Simulation summary

DD-RSH-CAM gives CaBiSbO6 (P312) a calculated bandgap of 4.77 eV.